First-principles data

* monoclinic BaPt$_{4}$P$_{6}$ [C2/c]: DFT-r2SCAN m$_{e}$* at 12° from the ab-plane normal 0.18 m₀, electron mass parallel to the b-axis 0.45 m₀, electron effective mass along a direction 12° from [100] 0.49 m₀
* monoclinic V$_{2}$AtBr$_{5}$ [C2]: r2SCAN+U+rVV10 electron mass parallel to the b-axis 9.6 m₀, m$_{e}$* (⊥ bc) 15 m₀
* triclinic C$_{16}$H$_{12}$BrNO$_{3}$ [P$\bar{1}$]: r2SCAN+rVV10 electron effective mass m$_{e}$* at 9° to [110] 5.7 m₀, electron effective mass m$_{e}$* at 14° to [1$\bar{1}$0] 12 m₀
* monoclinic SrRuO$_{3}$ [C2/m]: DFT-r2SCAN electron effective mass m$_{e}$* at 19° to [101] 1.6 m₀, electron mass parallel to the b-axis 4.0 m₀, electron effective mass m$_{e}$* at 14° to [10$\bar{1}$] 16 m₀
* monoclinic BaP$_{3}$ [P2$_{1}$/c]: r2SCAN+rVV10 effective mass of electrons at an angle of 24° to the crystallographic c axis 0.49 m₀, electron mass parallel to the b-axis 1.8 m₀, m$_{e}$* (24° from a*) 1.8 m₀
* CdGaSbS [R3m]: r2SCAN+rVV10 m$_{n}$* parallel to the (001) plane 0.14 m₀, electron effective mass along c 0.11 m₀
* Na3Pm2AcS6 [C2/m]: r2SCAN+rVV10 electron mass parallel to the b-axis 0.50 m₀, m$_{e}$* (10° from a*) 0.55 m₀, effective mass of electrons at an angle of 10° to the crystallographic c axis 0.68 m₀
* trigonal BaSr$_{2}$Bi$_{2}$ [P$\bar{3}$m1]: r2SCAN+rVV10 m$_{n}$* parallel to the (001) plane 0.58 m₀, electron effective mass along c 0.63 m₀
* BaSrTe2 [P4/mmm]: r2SCAN+rVV10 m$_{n}$* parallel to the (001) plane 0.34 m₀, electron effective mass along c 0.46 m₀
* trigonal Cu$_{3}$(PO$_{4}$)$_{2}$ [P$\bar{3}$m1]: DFT-r2SCAN m$_{n}$* parallel to the (001) plane 11 m₀, electron effective mass along c 30 m₀
* monoclinic C$_{16}$H$_{16}$S$_{2}$ [P2$_{1}$/c]: r2SCAN+rVV10 electron mass parallel to the b-axis 1.5 m₀, effective mass of electrons at an angle of 19° to the crystallographic c axis 2.4 m₀, m$_{e}$* (19° from a*) 5.5 m₀
* monoclinic RbCoTiS$_{3}$ [P2$_{1}$/m]: DFT-r2SCAN electron mass parallel to the b-axis 0.56 m₀, electron effective mass m$_{e}$* at 11° to [101] 1.8 m₀, electron effective mass m$_{e}$* at 6° to [10$\bar{1}$] 9.4 m₀